Calculated properties

B2GP-PLYP-D3(BJ)//ωB97X-D3(BJ) gives the gas-phase dissociative ionization e⁻ + IrCp(cod) → IrCp + cod⁺ + 2 e⁻ (cod: 1,5-cyclooctadiene) (remark: not checked against measurements) a 0 K thermochemical threshold energy of 14.18 eV.

r2SCAN-D4//ωB97X-D3(BJ) gives the gas-phase DEA channel Rh(C2H4)(CO) + e⁻ → Rh(C2H4)⁻ + CO (remark: not checked against measurements) a 0 K thermochemical threshold energy of 1.46 eV.

r2SCAN-D4//ωB97X-D3(BJ) predicts that the dissociative attachment of a free electron to CHFI (gas phase, products CFI⁻ and H) (remark: not checked against measurements) has a 0 K thermochemical threshold energy of 1.70 eV.

B2GP-PLYP-D3(BJ)//ωB97X-D3(BJ) gives the gas-phase dissociative electron attachment e⁻ + HfF2Cl2 → HfF2Cl⁻ + Cl (remark: not checked against measurements) a 0 K thermochemical threshold energy of 4.00 eV.

r2SCAN-D4//ωB97X-D3(BJ) gives the gas-phase dissociative electron attachment e⁻ + c-C5F8 → C5F7 (SMILES F[C]1C(F)=C(F)C(F)(F)C1(F)F) + F⁻ (parent molecule: octafluorocyclopentene) (remark: not checked against measurements) a 0 K thermochemical threshold energy of 1.06 eV.

B2GP-PLYP-D3(BJ)//ωB97X-D3(BJ) predicts that the gas-phase dissociative electron attachment e⁻ + CF3CHFCHF2 → CHF2CHF⁻ (as loosely held pieces) + CF3 (parent molecule: 1,1,1,2,3,3-hexafluoropropane) (remark: not checked against measurements) has a 0 K thermochemical threshold energy of 2.02 eV.

CCSD(T)//ωB97X-D3(BJ) gives the SnH(OH)2⁺ + OH⁻ channel in the electron-impact ion-pair dissociation of gas-phase SnH(OH)3 (remark: not checked against measurements) a 0 K thermochemical threshold energy of 9.86 eV.

B2GP-PLYP-D3(BJ)//ωB97X-D3(BJ) predicts that the gas-phase dissociative ionization e⁻ + TaF5(py) → TaF4(py) + F⁺ + 2 e⁻ (py: pyridine) (remark: not checked against measurements) has a 0 K thermochemical threshold energy of 23.73 eV.

r2SCAN-D4//ωB97X-D3(BJ) gives the gas-phase dissociative ionization e⁻ + Zn(allyl)Cl → Zn(allyl) + Cl⁺ + 2 e⁻ (remark: not checked against measurements) a 0 K thermochemical threshold energy of 17.51 eV.

ωB97M-V//ωB97X-D3(BJ) predicts that the gas-phase dissociative electron attachment e⁻ + SiMe3(OEt) → SiMe3 + OEt⁻ (remark: not checked against measurements) has a 0 K thermochemical threshold energy of 3.51 eV.

B2GP-PLYP-D3(BJ)//ωB97X-D3(BJ) predicts that the gas-phase dissociative ionization e⁻ + SnMe3(OSiH3) → SnMe2(OSiH3) + CH3⁺ + 2 e⁻ (remark: not checked against measurements) has a 0 K thermochemical threshold energy of 12.67 eV.

r2SCAN-D4//ωB97X-D3(BJ) gives CF3⁻ formation from BH2(CF3) by gas-phase DEA with loss of neutral BH2 (remark: not checked against measurements) a 0 K thermochemical threshold energy of 2.57 eV.

r2SCAN-D4//ωB97X-D3(BJ) predicts that the gas-phase ion-pair formation e⁻ + CoOI2 → CoOI⁺ (rearranged) + I⁻ + e⁻ (remark: not checked against measurements; a ground state's spin is unsure; an electronic state is unsure) has a 0 K thermochemical threshold energy of 7.71 eV.

ωB97M-V//ωB97X-D3(BJ) gives the gas-phase dissociative ionization e⁻ + As(tBu)Cl2 → AsCl2⁺ + tBu + 2 e⁻ (remark: not checked against measurements) a 0 K thermochemical threshold energy of 11.08 eV.

B2GP-PLYP-D3(BJ)//ωB97X-D3(BJ) gives the gas-phase dissociative electron attachment e⁻ + Ga(NEt2)3 → Ga(NEt2)2⁻ + NEt2 (remark: not checked against measurements) a 0 K thermochemical threshold energy of 1.70 eV.

r2SCAN-D4//ωB97X-D3(BJ) predicts that the gas-phase ion-pair formation e⁻ + tmeda → (CH3)2NCH2CH2⁺ (rearranged) + NMe2⁻ + e⁻ (parent molecule: tetramethylethylenediamine) (remark: not checked against measurements) has a 0 K thermochemical threshold energy of 7.27 eV.

PBE0-D3(BJ)//ωB97X-D3(BJ) predicts that the gas-phase dissociative electron attachment e⁻ + TaO(OMe) → TaO + OCH3⁻ (remark: not checked against measurements) has a 0 K thermochemical threshold energy of 3.20 eV.

r2SCAN-D4//ωB97X-D3(BJ) predicts that dissociative electron ionisation of an isolated RhH(CO)3 molecule into RhH(CO)2⁺, neutral CO and 2 outgoing electrons (remark: not checked against measurements) has a 0 K thermochemical threshold energy of 9.94 eV.

PBE0-D3(BJ)//ωB97X-D3(BJ) predicts that the gas-phase dissociative electron attachment e⁻ + SnH3(SMe) → SnH3 + SMe⁻ (remark: not checked against measurements) has a 0 K thermochemical threshold energy of 1.15 eV.

ωB97M-V//ωB97X-D3(BJ) predicts that the ionizing electron–HOCO collision producing CO + OH⁺ + 2e in the gas phase (parent molecule: hydroxyformyl radical) (remark: not checked against measurements) has a 0 K thermochemical threshold energy of 13.99 eV.

ωB97M-V//ωB97X-D3(BJ) predicts that the gas-phase dissociative electron attachment e⁻ + CrF2 → CrF + F⁻ (remark: not checked against measurements) has a 0 K thermochemical threshold energy of 1.79 eV.

B2GP-PLYP-D3(BJ)//ωB97X-D3(BJ) predicts that the gas-phase ion-pair formation e⁻ + Se(OH)(OiPr) → Se(OiPr)⁺ + OH⁻ + e⁻ (remark: not checked against measurements) has a 0 K thermochemical threshold energy of 9.34 eV.

B2GP-PLYP-D3(BJ)//ωB97X-D3(BJ) predicts that the gas-phase dissociative ionization e⁻ + BCl(NEt2) → B(NEt2)⁺ + Cl + 2 e⁻ (remark: not checked against measurements) has a 0 K thermochemical threshold energy of 11.66 eV.

PBE0-D3(BJ)//ωB97X-D3(BJ) predicts that PF3⁻ formation from Cr(PF3)2 by gas-phase DEA with loss of neutral Cr(PF3) (remark: not checked against measurements) has a 0 K thermochemical threshold energy of 0.53 eV.

CCSD(T)//ωB97X-D3(BJ) gives the gas-phase dissociative ionization e⁻ + Al(tBu)Cl2 → AlCl2 + tBu⁺ + 2 e⁻ (remark: not checked against measurements) a 0 K thermochemical threshold energy of 9.88 eV.

r2SCAN-D4//ωB97X-D3(BJ) gives the gas-phase ion-pair formation e⁻ + TeHI → TeH⁺ + I⁻ + e⁻ (remark: not checked against measurements) a 0 K thermochemical threshold energy of 7.63 eV.

B2GP-PLYP-D3(BJ)//ωB97X-D3(BJ) gives InH⁺ formation from gas-phase InHI (e⁻ + InHI → InH⁺ + I + 2e⁻) (remark: not checked against measurements) a 0 K thermochemical threshold energy of 9.60 eV.

ωB97M-V//ωB97X-D3(BJ) gives the dissociative attachment of a free electron to SnH2Br (gas phase, products SnH2⁻ and Br) (remark: not checked against measurements) a 0 K thermochemical threshold energy of 1.11 eV.

B2GP-PLYP-D3(BJ)//ωB97X-D3(BJ) predicts that the polar dissociation of an isolated GeHBr2 molecule to GeHBr⁺ and Br⁻ by electron impact (remark: not checked against measurements) has a 0 K thermochemical threshold energy of 7.94 eV.

PBE0-D3(BJ)//ωB97X-D3(BJ) predicts that the gas-phase dissociative ionization e⁻ + OSiMe3 → SiMe3⁺ + O + 2 e⁻ (parent molecule: trimethylsiloxyl radical) (remark: not checked against measurements) has a 0 K thermochemical threshold energy of 11.07 eV.

PBE0-D3(BJ)//ωB97X-D3(BJ) gives dissociative electron attachment to gas-phase RhF(CO)2 yielding F⁻ and Rh(CO)2 (remark: not checked against measurements) a 0 K thermochemical threshold energy of 1.08 eV.

CCSD(T)//ωB97X-D3(BJ) gives the gas-phase dissociative ionization e⁻ + CF3CF=CHF → CHF=CF⁺ + CF3 + 2 e⁻ (parent molecule: (Z)-1,2,3,3,3-pentafluoropropene) (remark: a ground state's spin is unsure) a 0 K thermochemical threshold energy of 14.54 eV.